Simulation summary

Compound & Symmetry & System & Method & Remark & Result \\
\hline
cuprite (copper(I) oxide) & - & hydrogen interstitial defect complexed with oxygen-site chlorine, lowest-energy configuration for each charge state & r2SCAN meta-GGA & not checked against measurements & relaxation volume of the defect with charge 0 5.1 Å^3; min. slope of formation energy vs. (001) biaxial tensile strain across orientational variants of the defect, charge 0 -24 meV/%; biaxial strain coefficient of the defect formation energy ((001) plane, tensile positive), highest value over all orientations, charge state 0 3 meV/%; lowest slope of formation energy vs. tensile strain among defect orientations, uniaxial stress along [110], charge 0 -45 meV/%; dE_f/dε for uniaxial stress ∥ [110] (ε > 0 in tension, q = 0, max. over orientations) 41 meV/% \\
wurtzite zinc(II) oxide & P6$_3$mc & zinc vacancy complexed with zinc-site silicon, lowest-energy configuration for each charge state & HSEsol & not checked against measurements & relaxation volume of the defect with charge 0 -2.7 Å^3; strain derivative of the formation energy in charge state 0 under tensile biaxial strain in the (001) plane -2 meV/%; lowest slope of formation energy vs. tensile strain among defect orientations, uniaxial stress along [100], charge 0 -18 meV/%; dE_f/dε for uniaxial stress ∥ [100] (ε > 0 in tension, q = 0, max. over orientations) 14 meV/% \\
AlCu & C2/m & off-center F on Al's site, Al site, Wyckoff position 4i, nearest neighbor Cu at 2.50 Å, β = 125° & r2SCAN meta-GGA & - & relaxation volume in a 240-site supercell 2.7 Å^3; separation between the defect atom and its nearest Al neighbour 1.75 Å; F defect-atom offset from the site center, Δr 1.33 Å; QTAIM charge of the F defect atom -0.92 e \\
c-silicon & - & carbon interstitial defect complexed with a substitutional gallium dopant, lowest-energy configuration for each charge state & DD-r²SCAN & - & relaxation volume of the defect with charge 0 10.9 Å^3; min. slope of formation energy vs. (001) biaxial tensile strain across orientational variants of the defect, charge 0 -162 meV/%; biaxial strain coefficient of the defect formation energy ((001) plane, tensile positive), highest value over all orientations, charge state 0 68 meV/%; lowest slope of formation energy vs. tensile strain among defect orientations, uniaxial stress along [110], charge 0 -76 meV/%; dE_f/dε for uniaxial stress ∥ [110] (ε > 0 in tension, q = 0, max. over orientations) 100 meV/% \\
calcium monosilicide & Cmcm & oxygen interstitial defect & r2SCAN meta-GGA & - & relaxation volume in a 192-site supercell 5.9 Å^3; separation between the defect atom and its nearest Si neighbour 1.70 Å; QTAIM charge of the O defect atom -1.65 e \\
titanium disilicide & Cmcm & phosphorus interstitial defect & r2SCAN meta-GGA & a host atom left its site as it relaxed; another form has nearly the same energy & relaxation volume in a 216-site supercell 26.3 Å^3; separation between the defect atom and its nearest Si neighbour 2.08 Å; QTAIM charge of the P defect atom -1.83 e \\
CaF2-type cobalt disilicide & - & oxygen interstitial defect, at the lowest point of the migration energy curve & RPBE & not checked against measurements & V$_{rel}$ 11.2 Å^3 \\
platinum silicide & Pnma & chlorine interstitial defect & DFT (PBEsol) & the crystal distorts easily, so it may depend on the cell; a host atom left its site as it relaxed & relaxation volume in a 192-site supercell 26.8 Å^3; separation between the defect atom and its nearest Si neighbour 2.11 Å; QTAIM charge of the Cl defect atom -0.65 e \\